Simulation summary

Compound, Space group, Case, Functional, Remark, Result
theta-Al2O3, "C2/m, No. 12", "Ga_Al-H_i pair, defect charge +1, C1 point symmetry", r2SCAN, -, "bond length H-O (the shortest at the defect, 100-site cell, one k-point) 1.090 Å; distance H···O (to the nearest acceptor that the defect's H faces, 100-site cell, one k-point) 1.339 Å; net spin moment 0 μB"
initially clean diamond(100)-(2×1) with symmetric dimers after adsorption of 7.9 O atoms per nm², -, "removal of one surface atom as CO(g), 1.01 nm² slab cell", rev-vdW-DF2//r²SCAN+rVV10, "not checked against measurements; a rebuilt layer, which a real surface needn't reach; an upper bound; r2SCAN+rVV10's magnetism here may be an artefact", "removal energy (at the easiest site found, with any ligands taken from the surface) 2.32 eV"
CH2CCH(CH2)O adsorbed on Rh(100), -, -, rev-vdW-DF2, -, shortest bond from adsorbate C to surface Rh 2.01 Å; shortest bond from adsorbate H to surface Rh 2.01 Å; shortest bond from adsorbate O to surface Rh 2.04 Å; longest C-C bond length within the adsorbate 1.52 Å; C-O bond length within the adsorbate 1.47 Å
Ruddlesden-Popper Sr5Ti4O13 with 4 Ba for Sr in 2 formula units, -, "lowest arrangement found, stress-free, space group Fmm2, the ideal Ruddlesden-Popper cell's axes a ≤ b", r²SCAN+rVV10, "this method missed its lab check; functionals disagree on how polar it is; the cell is polar, so this may be a frozen ferroelectric's response", soft-mode frequency along a 92 cm-1; soft-mode frequency along b 92 cm-1; soft-mode frequency along c 209 cm-1; soft-mode share of the ionic permittivity along a 0.42; soft-mode share of the ionic permittivity along b 0.42; soft-mode share of the ionic permittivity along c 0.56